* GaAs, complex of Be substituting for Ga and an As-site vacancy, charge +1, spin 1/2, about Cs symmetry, nucleus: Ga with 4 As at 2.45 to 2.47 Å, 4.04 Å from the atom with the most spin: DD-PBE0 on HSE06 geometries (remark: this charge is never the stable one; the isotropic part lacks core polarization) A<sub>iso</sub>(⁶⁹Ga) 60.9 MHz, dipolar hyperfine coupling T(⁶⁹Ga) (A∥ = A<sub>iso</sub> + 2T) 4.55 MHz
* GaN, complex of Al substituting for Ga and interstitial F, charge 0, spin 1/2, about Cs symmetry, nucleus: Ga with 4 N at 1.96 to 1.97 Å, 2.56 Å from the atom with the most spin: r²SCAN on HSE06 geometries (remark: this charge is never the stable one; the isotropic part lacks core polarization; in a test radical the isotropic part was over 25% off the all-electron value) A<sub>iso</sub>(⁶⁹Ga) -55.6 MHz, dipolar hyperfine coupling T(⁶⁹Ga) (A∥ = A<sub>iso</sub> + 2T) 1.35 MHz
* GaP, Nb substituting for Ga, charge +1, spin 1/2, about D2d symmetry, nucleus: Ga with 4 P at 2.35 to 2.38 Å, 3.91 Å from the atom with the most spin, mean of 8 alike: PBEsol on HSE06 geometries (remark: the isotropic part lacks core polarization) A<sub>iso</sub>(⁶⁹Ga) 107 MHz, dipolar hyperfine coupling T(⁶⁹Ga) (A∥ = A<sub>iso</sub> + 2T) 4.44 MHz
* β-Ga2O3 (C2/m), N on O's site next to interstitial Li, charge +1, spin 1/2, on the O site with 3 Ga at a mean 1.87 Å, about C1 symmetry, nucleus: Ga with 4 O at 1.82 to 1.88 Å, 3.41 Å from the atom with the most spin: DD-PBE0 on HSE06 geometries (remark: the isotropic part lacks core polarization) A<sub>iso</sub>(⁶⁹Ga) -6.22 MHz, dipolar hyperfine coupling T(⁶⁹Ga) (A∥ = A<sub>iso</sub> + 2T) 0.38 MHz